Computed values

Calculations on MnP-type chromium arsenide ((100) biaxial strain, ε = -1.6%) with PBE yield a longest distance from As to its first shell of neighbours of 2.560 Å.
With PBE, we obtain for ordered NbAs0.5P0.5 in Pc, #7 (external pressure of 12 GPa) a longest distance from As to its first shell of neighbours of 2.560 Å and a change in volume of -5.886 %.
With r²SCAN, we obtain for ordered InP0.5As0.25Sb0.25 in Pm, #6 (+1.5% uniaxial strain parallel to [001]) a longest distance from As to its first shell of neighbours of 2.717 Å and a mean transverse strain of -0.405 %.
With PBE, we obtain for Ga2AlAs3 in Cm (-1% uniaxial strain along [100]) a longest distance from As to its first shell of neighbours of 2.501 Å and a mean transverse strain of 0.236 %.
With rVV10, we obtain for AsSb3 in Cm, #8 ((100) biaxial strain, ε = +0.5%) a longest distance from As to its first shell of neighbours of 2.791 Å.
With PBE, we obtain for Al7PAs6 in Imm2, #44 ((001) biaxial strain, ε = +1%) a longest distance from As to its first shell of neighbours of 2.497 Å and a strain normal to the (001) plane of -0.964 %.
With PBE, we obtain for ordered TaAs0.5P0.5 in Imm2, #44 ((001) biaxial strain, ε = -1.5%) a longest distance from As to its first shell of neighbours of 2.618 Å and a strain normal to the (001) plane of 1.511 %.
Calculations on InGaAs2 in Cm (-0.8% uniaxial strain along [010]) with PBEsol yield a longest distance from As to its first shell of neighbours of 2.636 Å and a mean transverse strain of 0.213 %.
With PBE, we obtain for InGaAl8As10 in Cm (+2% biaxial strain in the (100) plane) a longest distance from As to its first shell of neighbours of 2.662 Å and a strain normal to the (100) plane of -1.059 %.
With LDA, we obtain for ordered Hf0.5Ti0.5OsAs in Amm2, #38 ((100) biaxial strain, ε = +1%) a longest distance from As to its first shell of neighbours of 2.971 Å and a strain normal to the (100) plane of -1.955 %.
Calculations on ordered Ga0.875Al0.125P0.375As0.625 in Cm, #8 (-3% uniaxial strain parallel to [001]) with PBE yield a longest distance from As to its first shell of neighbours of 2.486 Å and a mean transverse strain of 0.693 %.
With PBE, we obtain for Ca2Mg4AsBi3 in Cm, #8 (-2.4% uniaxial strain parallel to [001]) a longest distance from As to its first shell of neighbours of 2.776 Å and a mean transverse strain of 0.662 %.